We ran RPBE against the same mixture on Fe2Sc3Al3O12 in Ia-3d, No. 230 (compare: mixture) and found that its RPBE energy relative to the mixture of competing phases is 97 meV/atom.
We ran RPBE against the same mixture on ReO3Br in Cm (compare: mixture) and found that its RPBE energy relative to the mixture of competing phases is -105 meV/atom.